Calculated properties

[GGA-PBEsol] BaLaAu₂Sn₂ (space group P3̄m1, #164): (ρλ)_ab = 27.35 10⁻¹⁶ Ω m², ρ_0λ along c = 29.37 10⁻¹⁶ Ω m², Voigt-Reuss-Hill Poisson ratio ν_VRH = 0.278, polycrystalline P-wave velocity = 3.231 km s⁻¹, polycrystalline shear wave velocity = 1.793 km s⁻¹, elastic Debye temperature θ_D = 196.7 K
[r²SCAN-L] rock-salt ZrN (space group Fm-3m), +2.4% uniaxial strain along [001]: (ρλ)_ab = 6.647 10⁻¹⁶ Ω m², ρ_0λ along c = 7.026 10⁻¹⁶ Ω m², E(ε) − E(0) = 9.316 meV per atom, applied uniaxial stress (σ > 0 for tension) = 10.25 GPa
[GGA-PBEsol] SrMgPtGe₂ (space group I4̄m2, #119): (ρλ)_ab = 17.77 10⁻¹⁶ Ω m², ρ_0λ along c = 22.44 10⁻¹⁶ Ω m², Voigt-Reuss-Hill Poisson ratio ν_VRH = 0.256, polycrystalline P-wave velocity = 4.337 km s⁻¹, polycrystalline shear wave velocity = 2.483 km s⁻¹, elastic Debye temperature θ_D = 302.1 K
[GGA-PBEsol] LaAu2Zn2B (space group P4/mmm): (ρλ)_ab = 11.42 10⁻¹⁶ Ω m², Voigt-Reuss-Hill Poisson ratio ν_VRH = 0.323, polycrystalline P-wave velocity = 4.116 km s⁻¹, polycrystalline shear wave velocity = 2.105 km s⁻¹, elastic Debye temperature θ_D = 269.5 K
[GGA-PBEsol] SrLa (space group P4/nmm, #129): (ρλ)_ab = 14.69 10⁻¹⁶ Ω m², ρ_0λ along c = 63.15 10⁻¹⁶ Ω m², Voigt-Reuss-Hill Poisson ratio ν_VRH = 0.261, polycrystalline P-wave velocity = 2.699 km s⁻¹, polycrystalline shear wave velocity = 1.536 km s⁻¹, elastic Debye temperature θ_D = 146.3 K
[r²SCAN] ScSi2 (space group P6/mmm): (ρλ)_ab = 6.886 10⁻¹⁶ Ω m², ρ_0λ along c = 10.95 10⁻¹⁶ Ω m²
[GGA-PBEsol] Hf4SiP (space group I422): (ρλ)_ab = 45.38 10⁻¹⁶ Ω m², ρ_0λ along c = 9.990 10⁻¹⁶ Ω m², Voigt-Reuss-Hill Poisson ratio ν_VRH = 0.210, polycrystalline P-wave velocity = 5.005 km s⁻¹, polycrystalline shear wave velocity = 3.032 km s⁻¹, elastic Debye temperature θ_D = 383.2 K
[GGA-PBEsol] Ta₃Si (space group I4/mmm, #139), keeping the Zr₃Si lattice: (ρλ)_ab = 9.663 10⁻¹⁶ Ω m², ρ_0λ along c = 10.85 10⁻¹⁶ Ω m²
[r²SCAN] Cu₃Ag (space group I4/mmm, #139): (ρλ)_ab = 7.404 10⁻¹⁶ Ω m², ρ_0λ along c = 7.245 10⁻¹⁶ Ω m²
[GGA-PBEsol] MoSi2-type HfPd₂: (ρλ)_ab = 9.051 10⁻¹⁶ Ω m², ρ_0λ along c = 16.91 10⁻¹⁶ Ω m²
[GGA-PBEsol] TaWTiC3 (space group R3): (ρλ)_ab = 7.215 10⁻¹⁶ Ω m², ρ_0λ along c = 8.999 10⁻¹⁶ Ω m², Voigt-Reuss-Hill Poisson ratio ν_VRH = 0.304, polycrystalline P-wave velocity = 6.439 km s⁻¹, polycrystalline shear wave velocity = 3.419 km s⁻¹, elastic Debye temperature θ_D = 516.6 K
[r²SCAN+rVV10] NiRu2 (space group P-3m1): (ρλ)_ab = 3.905 10⁻¹⁶ Ω m², ρ_0λ along c = 5.537 10⁻¹⁶ Ω m²
[GGA-PBEsol] Ti₄IrPt (space group P4/mmm, #123): (ρλ)_ab = 11.02 10⁻¹⁶ Ω m², ρ_0λ along c = 16.41 10⁻¹⁶ Ω m², Voigt-Reuss-Hill Poisson ratio ν_VRH = 0.300, polycrystalline P-wave velocity = 5.340 km s⁻¹, polycrystalline shear wave velocity = 2.856 km s⁻¹, elastic Debye temperature θ_D = 383.4 K
[SG4] Ba2AlAu (space group P3m1), on the lattice of Ba2MgAu: (ρλ)_ab = 22.78 10⁻¹⁶ Ω m², ρ_0λ along c = 31.16 10⁻¹⁶ Ω m²
[vdW-DF-cx] B2 RuAl (space group Pm-3m), -4.5% uniaxial strain along [111], other dimensions held: (ρλ)_ab = 5.474 10⁻¹⁶ Ω m², ρ_0λ along c = 5.410 10⁻¹⁶ Ω m², E(ε) − E(0) = 38.95 meV per atom, applied uniaxial stress (σ > 0 for tension) = -22.44 GPa
[r²SCAN] BaLa₂Ag (space group P4mm, #99): (ρλ)_ab = 18.50 10⁻¹⁶ Ω m², ρ_0λ along c = 17.80 10⁻¹⁶ Ω m²
[r²SCAN] TiZrIn (space group I4mm, #107): (ρλ)_ab = 12.20 10⁻¹⁶ Ω m², ρ_0λ along c = 98.71 10⁻¹⁶ Ω m²
[r²SCAN] HfTi₂Ru (space group P4/mmm, #123): (ρλ)_ab = 8.465 10⁻¹⁶ Ω m², ρ_0λ along c = 13.90 10⁻¹⁶ Ω m²
[r²SCAN] HfZnAl2 (space group P4/mmm): (ρλ)_ab = 14.84 10⁻¹⁶ Ω m², ρ_0λ along c = 13.41 10⁻¹⁶ Ω m²
[r²SCAN] Al, uniaxial [111] strain of -1.2%: (ρλ)_ab = 5.185 10⁻¹⁶ Ω m², ρ_0λ along c = 5.506 10⁻¹⁶ Ω m², E(ε) − E(0) = 1.009 meV per atom, applied uniaxial stress (σ > 0 for tension) = -1.400 GPa
[GGA-PBEsol] GePdNi₂Si₂ (space group P4mm, #99): (ρλ)_ab = 9.376 10⁻¹⁶ Ω m², ρ_0λ along c = 12.95 10⁻¹⁶ Ω m², Voigt-Reuss-Hill Poisson ratio ν_VRH = 0.398, polycrystalline P-wave velocity = 5.253 km s⁻¹, polycrystalline shear wave velocity = 2.164 km s⁻¹, elastic Debye temperature θ_D = 308.2 K
[GGA-PBEsol] TaTiVN₃ (space group P6̄, #174): (ρλ)_ab = 27.59 10⁻¹⁶ Ω m², ρ_0λ along c = 14.33 10⁻¹⁶ Ω m², Voigt-Reuss-Hill Poisson ratio ν_VRH = 0.262, polycrystalline P-wave velocity = 7.676 km s⁻¹, polycrystalline shear wave velocity = 4.360 km s⁻¹, elastic Debye temperature θ_D = 665.2 K
[GGA-PBEsol] AuAg (space group P-3m1): (ρλ)_ab = 7.922 10⁻¹⁶ Ω m², ρ_0λ along c = 11.42 10⁻¹⁶ Ω m²
[GGA-PBEsol] La₂Ni₂SiAs (space group P6̄m2, #187): (ρλ)_ab = 17.35 10⁻¹⁶ Ω m², Voigt-Reuss-Hill Poisson ratio ν_VRH = 0.327, polycrystalline P-wave velocity = 4.776 km s⁻¹, polycrystalline shear wave velocity = 2.423 km s⁻¹, elastic Debye temperature θ_D = 298.2 K
[GGA-PBEsol] Ni₃Ga₂Zn (space group P3̄m1, #164): (ρλ)_ab = 6.913 10⁻¹⁶ Ω m², ρ_0λ along c = 7.113 10⁻¹⁶ Ω m², Voigt-Reuss-Hill Poisson ratio ν_VRH = 0.384, polycrystalline P-wave velocity = 5.099 km s⁻¹, polycrystalline shear wave velocity = 2.214 km s⁻¹, elastic Debye temperature θ_D = 327.7 K
[GGA-PBEsol] ScAgSn (space group P-6m2): (ρλ)_ab = 18.58 10⁻¹⁶ Ω m², ρ_0λ along c = 10.93 10⁻¹⁶ Ω m²
[r²SCAN] Hf₂TiNi (space group P4mm, #99): (ρλ)_ab = 11.06 10⁻¹⁶ Ω m², ρ_0λ along c = 12.19 10⁻¹⁶ Ω m²
[GGA-PBEsol] Au, +3% axial strain along [001] at fixed cross-section: (ρλ)_ab = 8.554 10⁻¹⁶ Ω m², ρ_0λ along c = 8.465 10⁻¹⁶ Ω m², E(ε) − E(0) = 7.512 meV per atom, applied uniaxial stress (σ > 0 for tension) = 5.070 GPa
[GGA-PBEsol] CdAg (space group P4/nmm, #129): (ρλ)_ab = 8.878 10⁻¹⁶ Ω m², ρ_0λ along c = 10.27 10⁻¹⁶ Ω m²
[GGA-PBEsol] Sc₃Zn (space group I4/mmm, #139): (ρλ)_ab = 11.81 10⁻¹⁶ Ω m², ρ_0λ along c = 9.413 10⁻¹⁶ Ω m²
[GGA-PBEsol] Zr₂RuN₃ (space group P3̄m1, #164): (ρλ)_ab = 14.14 10⁻¹⁶ Ω m², ρ_0λ along c = 10.03 10⁻¹⁶ Ω m², Voigt-Reuss-Hill Poisson ratio ν_VRH = 0.259, polycrystalline P-wave velocity = 7.925 km s⁻¹, polycrystalline shear wave velocity = 4.521 km s⁻¹, elastic Debye temperature θ_D = 675.3 K
[SG4] TaIr₂Cu (space group P4/mmm, #123): (ρλ)_ab = 24.78 10⁻¹⁶ Ω m², ρ_0λ along c = 29.06 10⁻¹⁶ Ω m²